Computed values

PBEsol on HSE06 geometries run on wurtzite AlN, lithium-on-aluminum substitution, charge 0, spin 1, about Cs symmetry, nucleus: Al with 4 N at 1.87 to 1.91 Å, 1.91 Å from the atom with the most spin finished: ²⁷Al C_Q = 4.97 MHz, ∫(ρ↑ − ρ↓) dV over the atom's Voronoi cell = 0.003 electrons
r2SCAN on HSE06 geometries run on α-Al₂O₃ (No. 167), gold-on-aluminum substitution, charge 0, spin 1, about C3 symmetry, nucleus: Al with 6 O at 1.86 to 2.00 Å, 2.74 Å from the atom with the most spin finished: ²⁷Al C_Q = 3.45 MHz, ∫(ρ↑ − ρ↓) dV over the atom's Voronoi cell = -0.004 electrons